Computed values

According to LAK, PdSc2Zr (space group P4/mmm) ((001) plane strained biaxially by -1%) (remark: doubtful: the average over energy may be far from the value at the Fermi level itself, and can even change the other way) has a density of states within about 0.2 eV of the Fermi level of 1.048 states/eV per atom.
At the rMS-RPBEl level, Au3GeMg4 (space group R-3m) shows a density of states within about 0.2 eV of the Fermi level of 0.291 states/eV per atom.
At the v2-sregTM level, Fe3MnSi4 (space group R3) ((0001) plane strained biaxially by +1.6%) shows a density of states within about 0.2 eV of the Fermi level of 0.511 states/eV per atom, a spin polarisation near the Fermi level of -64.96 % and a largest spin moment on one atom of 0.922 μB.
At the AM05 level, Y2PtZn (space group P4/mmm) (on the lattice of Y2NiZn) shows a density of states within about 0.2 eV of the Fermi level of 0.635 states/eV per atom and a mean Fermi velocity of 4.145 10⁵ m/s.
At the v2-sregTM level, Hf2S2Se4V (space group P-3m1) (under uniaxial strain of +1.6% in the [0001] direction) shows a density of states within about 0.2 eV of the Fermi level of 0.230 states/eV per atom, a spin polarisation near the Fermi level of 81.22 % and a largest spin moment on one atom of 1.265 μB.
At the r2SCAN level, Ga5RuU (space group P4/mmm) (remark: not the ground state) shows a density of states within about 0.2 eV of the Fermi level of 0.591 states/eV per atom and a spin polarisation near the Fermi level of 30.12 %.
At the LDA (VWN) level, Al4CoIr2Ni (space group P4mm) shows a density of states within about 0.2 eV of the Fermi level of 0.431 states/eV per atom, a spin polarisation near the Fermi level of 5.53 % and a largest spin moment on one atom of 0.326 μB.
At the PBEsol level, Co4Mn2Pt3 (space group C2/m) (-3.6% (001) biaxial strain, out-of-plane dimension fixed) (remark: doubtful) shows a density of states within about 0.2 eV of the Fermi level of 1.199 states/eV per atom, a spin polarisation near the Fermi level of 32.23 %, a largest spin moment on one atom of 2.467 μB, an energy relative to the unstrained cell of 4.355 meV/atom and a mean in-plane stress, positive in tension of -14.50 GPa.
At the LDA level, Ni2PtAl3 (space group P3m1) (-1% biaxial strain in the (10-10) plane) shows a density of states within about 0.2 eV of the Fermi level of 0.494 states/eV per atom.
According to mBEEF, Hf5RhRu4 (space group P4/mmm) (+2% biaxial strain in the (001) plane, other dimensions held) (remark: doubtful) has a density of states within about 0.2 eV of the Fermi level of 0.349 states/eV per atom.
According to LDA (VWN), AlNi2Ti3 (space group P4/mmm) has a density of states within about 0.2 eV of the Fermi level of 1.108 states/eV per atom.
At the HSE06 level, SrMgAl4 (space group P6/mmm) shows a density of states within about 0.2 eV of the Fermi level of 0.416 states/eV per atom.